Computed values

According to GGA-PBEsol, Ca2PtAu3 (space group R-3m) has an incompressibility of 111 GPa.
At the GGA-PBEsol level, La2PtGa (space group P4/mmm) shows an incompressibility of 73 GPa.
At the MACE-MPA-0 (machine-learned potential) level, SnCaSrO4 (space group No. 26) shows an incompressibility of 109 GPa.
According to HSE, Ge7Sb (space group R3m) (remark: doubtful: the cell is unstable against strain in DFT) has an incompressibility of 77 GPa.
At the GGA-PBEsol level, ordered Cd0.5Zn0.5O (space group No. 115) shows an incompressibility of 123 GPa.
According to HSE, CoRhMnSi (space group No. 216) has an incompressibility of 186 GPa.
According to PBEsol+D3(BJ), NaGeO6I (space group P312) has an incompressibility of 72 GPa.
At the GGA-PBEsol level, ordered Ga0.75Al0.25P0.75Sb0.25 (space group No. 160) shows an incompressibility of 72 GPa.
At the GGA-PBEsol level, AgY2Mg (space group No. 123) shows an incompressibility of 55 GPa.
At the GGA-PBEsol level, PbCd4S5 (space group No. 139) shows an incompressibility of 75 GPa.
According to PET-OMAD-S (machine-learned potential), α-cristobalite SiO2 has an incompressibility of 11 GPa. In the lab, it shows a bulk modulus of 16.4 GPa (α-cristobalite, 298 K, adiabatic).
At the MACE-MPA-0 (machine-learned potential) level, Nb2S5 (space group No. 12) (remark: doubtful: it relaxed to a cell whose proportions differ from the given one's by over 8%) shows an incompressibility of 26 GPa.
According to GGA-PBEsol, GaCoPdSc (space group No. 216) (remark: not the ground state) has an incompressibility of 147 GPa.
At the GGA-PBEsol level, BaB2HfO6 (space group No. 148) shows an incompressibility of 98 GPa.
According to GGA-PBEsol, Sc2ZnO4 (space group R3m) has an incompressibility of 162 GPa.
At the EAM (force field) level, CuAg (space group P-3m1) shows an incompressibility of 112 GPa.